Crystal; Space group; System; Functional; Result
NbLaBa₂O₆; C2/m; +2% [010] uniaxial strain, lateral dimensions fixed; PET-MAD-S 1.6+D3(BJ) (machine-learned potential); "ΔE vs. the undeformed cell 3.697 meV atom⁻¹; uniaxial stress (+ tensile, − compressive) 3.653 GPa"
Sn3Si7; I-4m2; +3% uniaxial strain along [110], other dimensions held; r²SCAN; "ΔE vs. the undeformed cell 8.110 meV atom⁻¹; uniaxial stress (+ tensile, − compressive) 3.588 GPa"
Sr₂AsBr; R-3m; ε_biax = +2.4% in the (0001) plane; TPSS; "ΔE vs. the undeformed cell 7.296 meV atom⁻¹; mean in-plane normal stress in the tension-positive convention 1.414 GPa"
TaZrScO₆; P4₂nm; ε_biax = +2.4% in the (001) plane; r²SCAN; "ΔE vs. the undeformed cell 15.28 meV atom⁻¹; mean in-plane normal stress in the tension-positive convention 8.093 GPa"
Zn₆CdS₇; R3m; [11-20], [0001] shear strain component = +1.8%; GGA-PBEsol; "ΔE vs. the undeformed cell 0.532 meV atom⁻¹; stress in shear 0.475 GPa"
LiNaK₂SSe; Pmm2; under biaxial strain of +1% in the (100) plane, other dimensions fixed; r2SCAN+D3(BJ); "ΔE vs. the undeformed cell 1.023 meV atom⁻¹; mean in-plane normal stress in the tension-positive convention 0.647 GPa"
Zn₃MgS₄; P-43m; under biaxial strain of -4.5% in the (001) plane, other dimensions fixed; SCAN; "ΔE vs. the undeformed cell 50.51 meV atom⁻¹; mean in-plane normal stress in the tension-positive convention -9.374 GPa"
GaAs; -; ε_biax = +1% in the (110) plane; r²SCAN; "ΔE vs. the undeformed cell 2.144 meV atom⁻¹; mean in-plane normal stress in the tension-positive convention 1.592 GPa"
ZnMgS₂; R3m; ε_biax = -3% in the (0001) plane; GGA-PBEsol; "ΔE vs. the undeformed cell 16.14 meV atom⁻¹; mean in-plane normal stress in the tension-positive convention -4.026 GPa"
rhombohedral MoS₂; -; uniaxial strain ∥ [11-20]: -1.5%; LDA; "ΔE vs. the undeformed cell 2.895 meV atom⁻¹; uniaxial stress (+ tensile, − compressive) -3.582 GPa"
Hg₂Mg₂Se₃Te; R3m; ε_biax = -2% in the (11-20) plane; GGA-PBEsol; "ΔE vs. the undeformed cell 4.761 meV atom⁻¹; mean in-plane normal stress in the tension-positive convention -1.306 GPa"
ferroelectric NbLiO₃; -; ε_biax = -0.5% in the (0001) plane; r2SCAN+rVV10; "ΔE vs. the undeformed cell 0.388 meV atom⁻¹; mean in-plane normal stress in the tension-positive convention -1.202 GPa"
BiAuCa₂; Fm-3m; ε_biax = -2.25% in the (001) plane; PET-OMat-S (machine-learned potential); "ΔE vs. the undeformed cell 8.204 meV atom⁻¹; mean in-plane normal stress in the tension-positive convention -2.126 GPa"
Zn₄Hg₂TeSSe₄; C2; [100], [010] shear strain component = +1.2%; Stillinger-Weber (force field); "ΔE vs. the undeformed cell 0.321 meV atom⁻¹; stress in shear 0.357 GPa"
K2TlVSe4; I-42m; -2% uniaxial strain along [001]; r²SCAN; "ΔE vs. the undeformed cell 2.060 meV atom⁻¹; uniaxial stress (+ tensile, − compressive) -1.097 GPa"
ZnCd₂BeTe₄; R3m; under biaxial strain of +3% in the (0001) plane, other dimensions fixed; MS0; "ΔE vs. the undeformed cell 15.97 meV atom⁻¹; mean in-plane normal stress in the tension-positive convention 2.709 GPa"